First-principles data

Compound  Space group  Method  Mean atomic volume [Å3/atom]
rhombohedral MgHg4Se2Te3  #160  r2SCAN  33
AgLaCoAl2  P4/mmm  SevenNet-l3i5 (machine-learned potential)  20
RuIr5  Cmmm  PBEsol  14
orthorhombic NaLi2F3  #71  AM05  10
orthorhombic Na2PtS2  #71  OFR2  19
La2RhGa  P4/mmm  TM  24
tetragonal HfRh4Zn2Ga  #123  LDA  14
rhombohedral Rb2LuGaBr6  #148  PET-OMAD-S (machine-learned potential)  34